LuKO2 [P63/mmc], neutral Lu vacancy (V_Lu), 32-atom host supercell by HSE06 -> calculated largest gap near E_F 4.030 eV, calculated ε(lowest unoccupied) − ε(highest occupied) 0.000 eV, cell spin magnetic moment 3 Bohr magnetons, maximum spin magnetic moment on a single atom 0.439 Bohr magnetons
AuPd5 [C2/m], (100) slab, 11.3 Å thick layer by HSE06 -> workfunction 5.35 eV
AgPt4La [F-43m], Pd replacing Pt (Pd_Pt), on 1 of 16 sublattice sites by r2SCAN -> density of electronic states g(E) within roughly 0.4 eV on either side of the Fermi level 0.563 states/eV per atom
Cr3Si-type RhNb3, Pb replacing Rh (Pb_Rh), on 1 of 8 sublattice sites by OFR2 (remark: doubtful: it includes the strain energy of another functional's geometry) -> ΔE_sub 1.86 eV
Co2PdNi4 [R3m] by SevenNet-l3i5 (machine-learned potential) -> lowest zone-centre optic mode frequency (negative when imaginary) 57.51 cm-1
Ni4Cu3Zn [I4/mmm], (100) surface, 4.0 Å film by r2SCAN -> specific surface energy 1.86 J/m^2
Pd2Co3Fe [P-3m1], (10-10) slab, 9.0 Å thick layer by r2SCAN -> density of electronic states g(E) within roughly 0.2 eV on either side of the Fermi level 0.746 states/eV per atom, spin polarization around the Fermi energy -64.75 %, maximum spin magnetic moment on a single atom 3.028 Bohr magnetons
Ga4PAs2Sb [Pm], Se replacing As (Se_As) (site 1 of 2), on 1 of 8 sublattice sites by PET-OMat-S (machine-learned potential) -> ΔE_sub -0.20 eV
CuInSTe [Cc] by HSE06 -> enthalpy of formation -0.51 eV per atom
TiHfSSe3 [P3m1] by optB88-vdW -> density of electronic states g(E) within roughly 0.4 eV on either side of the Fermi level 0.320 states/eV per atom
Cu2SnS3 [Imm2], (010) surface, 22.8 Å film by LDA (remark: doubtful: it includes the strain energy of another functional's geometry) -> specific surface energy 0.47 J/m^2
TiSe [Pnma] by r2SCAN -> density of electronic states g(E) within roughly 0.2 eV on either side of the Fermi level 0.526 states/eV per atom